| Compound | System | Functional | Remark | Result |
|---|---|---|---|---|
| bare Cu(111) | reaction C3H7Cl2Si* → C3H7* + Cl2Si* at a full inhibitor layer of trichloro(propyl)silane (bound by Si(nPr)Cl3 → SiC3H7Cl2* + Cl*; 2.0 per nm²), 1.48 nm² cell | transition-state theory on r²SCAN+rVV10 | this method missed its lab check on layers' densities and losses; an unconfirmed saddle; the products may lie far above their lowest places; with estimated vibrations | log10 of the back-reaction rate constant in s⁻¹ at 250 °C 12.5 |
| Si vacancy (V_Si) near the interface of a coherent Si0.5Ge0.5 film on Si(001) | 0.7 Å into the Si from interface 1, at a site bonded to 1 Ge + 3 Si, Fermi level at the VBM of Si0.5Ge0.5, against Si | r2SCAN | one site in one model; a nearby site is lower; a lower state of another sort isn't counted; not checked against measurements | formation energy of the defect with charge q = 0 3.64 eV |
| hexafluorobutadiene adsorbed on hydroxylated monoclinic HfO2(-111), with 2.3 terminal OH, 2.3 bridging OH and 2.3 H2O per nm² | coverage 0.76 per nm², intact | r²SCAN+rVV10 | not checked against measurements; at best metastable, as a reacted form is lower in r2SCAN+rVV10 | E_ads (negative for stable adsorption) -0.76 eV |
| the reaction AlCl2* → AlCl* + Cl* on Al/Sc-terminated Al3Sc(111) | - | optB88-vdW//rev-vdW-DF2 | the same calculation in rev-vdW-DF2 missed its lab check | forward activation barrier from the adsorbed reactant 0.21 eV |
| polar orthorhombic (space group No. 29) HfO2 with Zr on 50% of cation sites, the dopants arranged to fill adjacent cation planes normal to c in turn | stress-free, Hf16Zr16O64 cell, uniform polarization reversal with oxygen crossing the cation planes, through Pbcm | r2SCAN | not checked against measurements | ferroelectric switching energy barrier 162.2 meV per formula unit; energy difference between the reversed and initial states at fixed dopant positions 0.0 meV per formula unit; Psp (half the switching charge along c) 68.5 μC/cm2 |
| neutral H atom interacting with a neutral Ne atom in vacuum | lowest electronic state found, classical scattering by the repulsive part of the potential, by centre-of-mass energy | scalar-relativistic r²SCAN | not checked against measurements | momentum-transport cross section for collisions at 100 eV 0.406 Å²; momentum-transport cross section for collisions at 300 eV 0.170 Å²; momentum-transport cross section for collisions at 1000 eV 0.0475 Å² |
| (311) twin boundary in rutile TiO2 | - | r2SCAN | may depend on the cell's size | largest cavity radius, center to nearest nucleus 2.00 Å |
| bixbyite indium(III) oxide | O_i–Hf_In, charge -1, on the In site with 6 O at 2.13 to 2.23 Å, atom: In with 7 O at 2.14 to 2.59 Å, 2.1 Å from the defect | HSE06 ΔSCF on r²SCAN geometries | such values missed their lab check, which had only other elements | In 3d XPS chemical shift vs. the equivalent site in the defect-free crystal -0.58 eV; In 3d binding energy minus its site-averaged value in the defect-free lattice -0.57 eV |
| the gas-phase dissociative electron attachment e⁻ + SeBr(NH2) → Se(NH2) + Br⁻ | - | PBE0-D3(BJ)//ωB97X-D3(BJ) | not checked against measurements | 0 K thermochemical limit for the reaction -1.11 eV |
| single Co adatom on Mo(110) with 0.25 ML Si substituted into the top layer | - | transition-state theory on PBEsol with r²SCAN+rVV10's prefactor | not checked against measurements; functionals disagree on its spin; the added element's arrangement is assumed; the prefactor is assumed, and may be tenfold off | per-path rate constant for adatom exchange with a surface atom at 25 °C 60 s⁻¹; per-path rate constant for adatom exchange with a surface atom at 100 °C 9400 s⁻¹; per-path rate constant for adatom exchange with a surface atom at 250 °C 3e+06 s⁻¹; per-path rate constant for adatom exchange with a surface atom at 400 °C 7.3e+07 s⁻¹ |
| interstitial hydrogen in amorphous indium tungsten oxide (In:W = 14:1) | 156-atom sample no. 1 | HSE06 (relaxed in HSE06) | a learned potential made the glass; the activation energy is too high, to judge by measurements | long-range Em from the lowest-energy site in the +1 charge state 1.47 eV |
| reaction Si3H8* + Cl* → SiH3SiH2SiH2* + HCl* on the Co/Si-terminated CoSi(100) surface | - | harmonic transition-state theory on r²SCAN+rVV10//rev-vdW-DF2 | the same calculation in rev-vdW-DF2 missed its lab check on barriers; an adsorbate has partly split; the slab's lower magnetic state isn't used | log10 of the site-normalized forward rate constant in s⁻¹ at unit coverages, 200 °C -0.5; log10 of the site-normalized forward rate constant in s⁻¹ at unit coverages, 300 °C 1.9; log10 of the site-normalized forward rate constant in s⁻¹ at unit coverages, 400 °C 3.6; 300 °C reverse rate constant per site at unit coverages, log10(k/s⁻¹) 6.5 |